Within r2SCAN+rVV10, a surface Si atom (bonded to 2 Si and 4 Ti, and to Si of the adsorbate; 0.1 Å above the adsorbate-free surface's top heavy atom; one of 2 alike) beside intact adsorbed SiH2 on clean (001) face of TiSi2 in the C54 structure (adsorbed at a surface density of 0.64 × 10¹⁴ per cm²) (remark: the thin slab distorts; the surface is metastable, as it has a lower form) is found to have a shortest bond length Si-Si of 2.52 Å, a longest bond length Si-Si of 2.58 Å, a shortest bond length Si-Ti of 2.54 Å, a longest bond length Si-Ti of 2.95 Å and a bond length Si-Si (to the adsorbate) of 2.29 Å.